Calculated properties

compound; symmetry; method; average distance d_avg from Se to the 4 nearest atoms [Å]; average distance d_avg from S to the 4 nearest atoms [Å]
Hg4Zn4SeSTe6; #8; PBEsol; 2.674; 2.582